SiO$_{2}$ on biaxially strained Si$_{0.75}$Ge$_{0.25}$(001) (in-plane lattice constant of Si), Si dangling bond (backed by two Si and one Ge, a centre of the Pb family) near the interface, 0.9 Å into the Si0.75Ge0.25 from interface 1, total charge +1, reaction: Si-H → bare Si + H in a nearby bond; HISS (remark: one path at one site in one model; the products have a lower arrangement; the same calculation in HSE06 missed its lab check); energy of the final state relative to the neutral passivated site alone and a hole at the valence edge of Si0.75Ge0.25: 1.95 eV